Calculated properties

When orthorhombic intermetallic Y2Ni2Al (space group No. 71) is calculated with DFT (r2SCAN), the formation energy is -0.52 eV/atom.
We ran r²SCAN+rVV10 on hexagonal LiBa2CuAs2 (lithium barium copper arsenide) (space group No. 187) and found that its formation energy is -1.02 eV/atom.
When Mg2TiO4 (space group P4122) is calculated with DFT (r2SCAN), the formation energy is -3.16 eV/atom. Experiment gives Mg2TiO4 (Fd-3m) a formation enthalpy of -2164 kJ/mol (298 K).
When Co2ZrIn (space group Fm-3m) is calculated with DFT (r2SCAN), the formation energy is -0.30 eV/atom.
We ran r²SCAN+rVV10 on orthorhombic InGa2AlSb4 (indium gallium aluminum antimonide) (space group No. 31) and found that its formation energy is -0.19 eV/atom.
We ran rev-vdW-DF2 on orthorhombic As2O (space group No. 31) and found that its formation energy is -0.49 eV/atom.
We ran r²SCAN+D4 on trigonal Zr2Te3 (zirconium telluride) (space group No. 156) and found that its formation energy is -1.00 eV/atom.
We ran DFT (r2SCAN) on Ca2Al3O6 (space group I-43m) and found that its formation energy is -3.16 eV/atom.
When monoclinic NaY2AgS4 (sodium yttrium silver sulfide) (space group No. 10) is calculated with DFT (r2SCAN), the formation energy is -1.84 eV/atom.
We ran r²SCAN+rVV10 on K2MoCl6 (space group I4/mmm) and found that its formation energy is -1.75 eV/atom. In the lab, K2MoCl6 (Fm-3m) shows a formation enthalpy of -1475 kJ/mol, or -1.699 eV/atom (single crystal, 298 K).
We ran rev-vdW-DF2 on tetragonal thorium nitride iodide (space group No. 129) and found that its formation energy is -1.87 eV/atom.
We ran DFT (r2SCAN) on orthorhombic intermetallic Lu6YOs3 (space group No. 51) (no spin) and found that its formation energy is -0.29 eV/atom.
We ran DFT (r2SCAN) on rhombohedral LiBe2Zn2P3 (lithium beryllium zinc phosphide) (space group No. 166) and found that its formation energy is -0.40 eV/atom.
We ran r²SCAN+D4 on orthorhombic HfAsI (space group No. 59) and found that its formation energy is -0.99 eV/atom.
We ran r²SCAN+rVV10 on trigonal KBaCu2P2 (potassium barium copper phosphide) (space group No. 164) and found that its formation energy is -0.62 eV/atom.
When Hg2InNbF6 (space group P3) is calculated with r²SCAN+rVV10, the formation energy is -2.38 eV/atom.